Calculated properties

When WS<sub>2</sub> (P6<sub>3</sub>/mmc, #194) (+3% biaxial strain parallel to (0001)) is calculated with PBE+D3(BJ), the strain energy per atom is 27.50 meV atom⁻¹ and the mean biaxial stress (tension positive) is 8.153 GPa.
We ran MACE-MPA-0 (machine-learned potential) on ordered ZnS<sub>0.5</sub>Se<sub>0.5</sub> (P3m1, #156) (-4.5% biaxial strain parallel to (0001)) and found that its strain energy per atom is 39.87 meV atom⁻¹ and its mean biaxial stress (tension positive) is -6.809 GPa.
We ran PET-OMat-S (machine-learned potential) on YFe<sub>2</sub>Si<sub>2</sub> (I4/mmm, #139) (-1% biaxial strain parallel to (001)) and found that its strain energy per atom is 2.016 meV atom⁻¹ and its mean biaxial stress (tension positive) is -2.127 GPa.
We ran PET-MAD-S 1.6 (machine-learned potential) on Al<sub>2</sub>O<sub>3</sub> (Pna2<sub>1</sub>, #33) (+4.5% shear, axes [001] and [010]) and found that its strain energy per atom is 6.419 meV atom⁻¹ and its τ is 4.998 GPa.
When Sb<sub>2</sub>Te<sub>3</sub> (R-3m, #166) (-1.5% biaxial strain parallel to (0001)) is calculated with DFT (LDA), the strain energy per atom is 3.429 meV atom⁻¹ and the mean biaxial stress (tension positive) is -1.178 GPa.
We ran GFN1-xTB (tight binding) on Bi6Te5Se (P3m1) (-1% biaxial strain in the (0001) plane) and found that its strain energy per atom is 1.001 meV atom⁻¹ and its mean biaxial stress (tension positive) is -0.522 GPa.
When BiVO<sub>4</sub> (P4/nbm, #125) (uniaxially strained by +1.6% along [100]) is calculated with DFT (r2SCAN), the strain energy per atom is 1.086 meV atom⁻¹ and the uniaxial stress (tension positive) is 1.702 GPa.
When Al<sub>2</sub>NP (R3m, #160) (uniaxially strained by -1% along [1-100]) is calculated with MACE-MPA-0 (machine-learned potential), the strain energy per atom is 0.563 meV atom⁻¹ and the uniaxial stress (tension positive) is -1.179 GPa.
We ran LCBOP (force field) on a freestanding sheet of C (uniaxial Δa/a<sub>0</sub> = -3%, with a the shortest lattice vector) and found that its strain energy per atom is 24.72 meV atom⁻¹ and its uniaxial stress (tension positive) is -10.41 N/m.
We ran rev-vdW-DF2 on WMoS2Se2 (P-6m2) (-2.4% biaxial strain in the (0001) plane) and found that its strain energy per atom is 18.70 meV atom⁻¹ and its mean biaxial stress (tension positive) is -6.556 GPa.
When BC<sub>2</sub>N (P222<sub>1</sub>, #17) (-1.6% biaxial strain parallel to (010)) is calculated with DFT-PBEsol, the strain energy per atom is 9.729 meV atom⁻¹ and the mean biaxial stress (tension positive) is -16.69 GPa.
We ran MACE-MPA-0 (machine-learned potential) on Zn<sub>3</sub>InGaO<sub>6</sub> (R3m, #160) (uniaxially strained by +1% along [0001]) and found that its strain energy per atom is 0.640 meV atom⁻¹ and its uniaxial stress (tension positive) is 1.670 GPa.